First-principles data

Crystal; Symmetry; System; Method; Remark; Result
Ca-Hf-Zn compound CaHf4Zn5; P4/mmm; (1 0 1) facet, 13.0 Å slab; r2SCAN-L; -; density of states within about 0.2 eV of the Fermi energy 0.734 states/eV per atom
PtCu4Ga; P-3m1; (11-20) surface, 4.1 Å film; SG4; doubtful: the k-mesh, or the interpolation on it, may be too coarse; density of states within about 0.2 eV of the Fermi energy 0.527 states/eV per atom
Ca-Y-Pd-Al compound CaYPd4Al2; P-6m2; -; r2SCAN+D3(BJ); -; density of states within about 0.2 eV of the Fermi energy 0.494 states/eV per atom
Co8N (cobalt nitride); Fm-3m; (1 1 1) facet, 12.3 Å slab; PBEsol; -; "density of states within about 0.2 eV of the Fermi energy 1.034 states/eV per atom; spin polarisation near the Fermi level -48.59 %; maximum spin magnetic moment on a single atom 1.976 μB"
ZrTi4Ir; C2/m; (010) surface, 6.7 Å film; HSE12; -; density of states within about 0.2 eV of the Fermi energy 0.629 states/eV per atom
MgAl2B6 (magnesium aluminum boride); P6/mmm; -; MS-B86bl; -; density of states within about 0.2 eV of the Fermi energy 0.088 states/eV per atom
Cr3Si4 (chromium silicide); I4/mmm; -; r2SCAN; -; density of states within about 0.2 eV of the Fermi energy 0.363 states/eV per atom
Ta2AuAl; P4/mmm; (110) surface, 6.0 Å film; r2SCAN+rVV10; -; density of states within about 0.2 eV of the Fermi energy 0.731 states/eV per atom
Sr2PtNiO6 (strontium platinum nickel oxide); R-3; (11-20) facet, 8.3 Å slab; LDA; -; density of states within about 0.2 eV of the Fermi energy 0.901 states/eV per atom
(11-20)-oriented ScPo surface; P63/mmc; 6.0 Å slab; LDA; -; density of states within about 0.2 eV of the Fermi energy 0.805 states/eV per atom
Zr2TaRh; P4/mmm; (110) surface, 4.6 Å film; LDA; -; density of states within about 0.2 eV of the Fermi energy 1.114 states/eV per atom
Sc-Cu compound Sc3Cu; Immm; -; rVV10; -; "density of states within about 0.2 eV of the Fermi energy 1.250 states/eV per atom; mean carrier speed at the Fermi energy 2.016 10⁵ m/s"
Pt-Zn-Al compound Pt6Zn8Al; R-3; (0001) facet, 10.3 Å slab; HSE06; -; density of states within about 0.2 eV of the Fermi energy 0.319 states/eV per atom
NbTe3 (niobium telluride); Cmcm; sheet, layer count 1; HSE06+D3(BJ); -; density of states within about 0.2 eV of the Fermi energy 0.296 states/eV per atom
Yb-Ag-Bi compound YbAgBi; P63mc; (10-10) facet, 8.3 Å slab; PBEsol; doubtful: the average over energy may be far from the value at the Fermi level itself, and can even change the other way; density of states within about 0.2 eV of the Fermi energy 3.997 states/eV per atom
BaLaAl2Ge2; P-3m1; (11-20) surface, 6.4 Å film; HSE06; -; density of states within about 0.2 eV of the Fermi energy 0.422 states/eV per atom
Ta-Mo compound Ta5Mo2; R-3m; (0001) facet, 6.5 Å slab; HSE06; -; density of states within about 0.2 eV of the Fermi energy 1.111 states/eV per atom
Ni-Cu-Al compound Ni2Cu3Al3; P-62m; (10-10) facet, 5.6 Å slab; PBEsol; -; density of states within about 0.2 eV of the Fermi energy 0.605 states/eV per atom
Ni2AgAl3; P4/mmm; (110) surface, 10.2 Å film; PBEsol; doubtful; density of states within about 0.2 eV of the Fermi energy 0.404 states/eV per atom
Pd-Au-Sn compound Pd2Au3Sn2; C2/m; (0 1 0) facet, 3.5 Å slab; v2-sregTM; doubtful; density of states within about 0.2 eV of the Fermi energy 0.434 states/eV per atom
Ba-Ga-Al compound BaGa3Al; I4mm; (1 0 0) facet, 13.6 Å slab; N12; doubtful; density of states within about 0.2 eV of the Fermi energy 0.459 states/eV per atom
Ag-Cu-Al compound AgCuAl; P21/m; (0 1 0) facet, 6.6 Å slab; optPBE-vdW; doubtful; density of states within about 0.2 eV of the Fermi energy 0.376 states/eV per atom
Ba-Au-Ga compound BaAuGa2; Cmcm; (0 0 1) facet, 3.6 Å slab; PBEsol; -; density of states within about 0.2 eV of the Fermi energy 1.066 states/eV per atom
LaYPdCu; F-43m; (110) surface, 5.0 Å film; r2SCAN+SOC; -; density of states within about 0.2 eV of the Fermi energy 0.898 states/eV per atom